DFT results

Task: estimate the r²SCAN on r²SCAN+rVV10 geometries result for a surface Mo atom (bonded to 10 Mo, and to O and S of the adsorbate; 0.1 Å above the adsorbate-free surface's top heavy atom) beside reacted MeSO3H (split into CH3OS (on Mo), O (on Mo) and OH (on Mo)) on adsorbate-free Mo (110) facet (at a coverage of 0.89/nm²) (remark: other products may be lower).
Answer: atoms-in-molecules (AIM) charge on Mo in the ground state 0.43 e and Bader charge on core-ionised Mo, counting the hole's positive charge -0.02 e